Computed values

transition-state theory on ωB97M-V//r²SCAN+rVV10 run on amorphous SiO2 surface with an OH density of 4.1 nm⁻², HfCl4 adsorbed on a full inhibitor layer of butyltrihydroxysilane (bound by Si(nBu)(OH)3 + H* → SiC4H11O2* + H2O; 2.8 per nm²), 1.45 nm² surface unit cell (remark: not checked against measurements; one patch of a glass that a learned potential made; the slab has a lower form; with estimated vibrations) finished: activation energy of non-dissociative desorption at 250 °C (Arrhenius) = 1.84 eV, lg(k_des/s⁻¹), molecular desorption, T = 150 °C = -4.5, lg(k_des/s⁻¹), molecular desorption, T = 250 °C = -0.3, lg(k_des/s⁻¹), molecular desorption, T = 350 °C = 2.5